DFT results

- diamond cubic Si (space group Fd-3m), vacancy of Si, charge +1, spin 1/2, about D2d symmetry, nucleus: Si with 4 Si at 2.35 to 2.37 Å, 5.96 Å from the atom with the most spin, mean of 8 alike: r2SCAN on HSE06 geometries (remark: the ground state is unsure; may not be the lowest state of this charge; not fully relaxed; not the lowest state that a search found; rough, as it's sensitive to the k-mesh; the isotropic part lacks core polarization) isotropic hyperfine constant a(²⁹Si) -4.54 MHz, axial spin-dipolar term b of the ²⁹Si A-tensor (A∥ = a_iso + 2b) -1.05 MHz
- 3C-SiC (space group F-43m), N on C's site next to a vacancy of C, 3C polytype, charge 0, spin 1/2, about Cs symmetry, nucleus: Si with 4 C at 1.88 to 1.89 Å, 3.06 Å from the atom with the most spin, mean of 2 alike: PBEsol on HSE06 geometries (remark: the isotropic part lacks core polarization) isotropic hyperfine constant a(²⁹Si) -11.9 MHz, axial spin-dipolar term b of the ²⁹Si A-tensor (A∥ = a_iso + 2b) -1.86 MHz
- beta-Si3N4 (space group P63/m), Ga on Si's site, charge 0, spin 1/2, about Cs symmetry, nucleus: Si with 4 N at 1.73 to 1.74 Å, 3.35 Å from the atom with the most spin, mean of 4 alike: r2SCAN on HSE06 geometries (remark: the isotropic part lacks core polarization) isotropic hyperfine constant a(²⁹Si) 5.13 MHz, axial spin-dipolar term b of the ²⁹Si A-tensor (A∥ = a_iso + 2b) -0.48 MHz